[r²SCAN] Rh self-diffusion along the coincidence interface of Rh(111) with N-terminated WC-type TaN(0001), matched at 16:13 surface cells, rotated by 13.9°, TaN strained by 1.5% and 1.5% (remark: this method missed its lab check; an idealized interface; may depend on the cell's width): Rh self-interstitial migration energy along [-101] = 1.40 eV, Rh self-interstitial migration energy along [1-21] = 1.40 eV
[PBEsol] Rh self-diffusion along the coincidence interface of Rh(111) with Si-terminated 3C-SiC(111), matched at 4:3 surface cells, rotated by 30°, SiC strained by 0.7% and 0.7% (remark: the same calculation in r2SCAN missed its lab check; an idealized interface; metastable, as the host can rebuild around the defect; may depend on the cell's width): Rh self-interstitial migration energy along [-101] = 1.35 eV, Rh self-interstitial migration energy along [1-21] = 1.35 eV